Computed values

| compound | case | functional | remark | C_Q(⁷¹Ga) [MHz] |
|---|---|---|---|---|
| reduced-density amorphous InGaZnO4 (ρ = 5.24 g cm⁻³) | Ga atom (bonded to 4 O; 3.55 Å from the defect) at interstitial H (charge +1; as a hydroxyl; nearest metals Ga at 2.3 Å, Zn at 2.6 Å, In at 2.6 Å, Zn at 3.1 Å and Zn at 3.4 Å) | LAK on r²SCAN geometries | such values missed their lab check; a learned potential made the glass | 12.7 |
| amorphous Ga2O3 | Ga atom (bonded to 4 O; 3.67 Å from the defect) at an O vacancy holding one H (charge -1; as H on metal; the missing O was bonded to 4 Ga; nearest metals Ga at 1.2 Å, Ga at 1.5 Å, Ga at 3.2 Å, Ga at 3.4 Å and Ga at 3.4 Å) | LAK on r²SCAN geometries | such values missed their lab check; a learned potential made the glass; metals trap two of the electrons, and in HSE06 such forms are almost never as stable as charge +1 | 15.0 |